Compound & System & Method & Remark & Result \\
\hline
TiN(100) (clean surface) & reaction GaMe3 → GaMe2* + Me* (GaMe3 = trimethylgallium) at a full inhibitor layer of aniline (bound by aniline → C6H6N* + ½ H2; 4.5 per nm²), less one molecule per cell,, simulation cell cross-section 1.78 nm² & r2SCAN+rVV10 & not checked against measurements; from a constrained structure, not a true saddle & E_TS − E(separated reactants) -0.44 eV; E_a from the adsorbed state 0.38 eV; change in transition-state energy on inhibition, inhibited minus uninhibited, most favourable site on each surface -0.24 eV \\
amorphous HfO2 surface bearing 6.7 OH groups per nm² & reaction O-H* + Hf(NMe2)4 → O-Hf(NMe2)3* + HNMe2 (Hf(NMe2)4 = tetrakis(dimethylamido)hafnium) at a full inhibitor layer of 1,2-ethanedithiol (bound by ethanedithiol + OH* → C2H5S2* + H2O; 3.3 per nm²), less one molecule per cell,, simulation cell cross-section 1.19 nm² & optB88-vdW//r2SCAN+rVV10 & not checked against measurements; from a constrained structure, not a true saddle; one patch of a glass that a learned potential made & E_TS − E(separated reactants) -1.77 eV; change in transition-state energy on inhibition, inhibited minus uninhibited, most favourable site on each surface 0.25 eV \\
bare Ru(0001) slab & reaction Ru(tmm)(CO)3 → C7H5O3Ru* + H* (by C-H scission; Ru(tmm)(CO)3 = tricarbonyl(trimethylenemethane)ruthenium) at a full inhibitor layer of butanoic acid (bound by nPrCOOH → C4H7O2* + ½ H2; 6.3 per nm²), less one molecule per cell,, simulation cell cross-section 1.57 nm² & optB88-vdW//r2SCAN+rVV10 & not checked against measurements; the inhibitors move aside, over an unknown barrier; the top may be a constrained point on the way into the layer & E_TS − E(separated reactants) 1.49 eV; change in transition-state energy on inhibition, inhibited minus uninhibited, most favourable site on each surface 4.22 eV \\
bare W(110) slab & reaction HfCpCl3 → C5H4Cl3Hf* + H* (by C-H scission; HfCpCl3 = trichloro(cyclopentadienyl)hafnium) at a full inhibitor layer of butanethiol (bound by BuSH → C4H9S* + ½ H2; 6.1 per nm²), less one molecule per cell,, simulation cell cross-section 1.48 nm² & r2SCAN+rVV10 & not checked against measurements; the inhibitors move aside, over an unknown barrier; the reference layer relaxed to a lower form & E_TS − E(separated reactants) 0.66 eV; E_a from the adsorbed state 1.21 eV; change in transition-state energy on inhibition, inhibited minus uninhibited, most favourable site on each surface 3.57 eV; reaction energy from the separated reactants to the adsorbed products -0.65 eV \\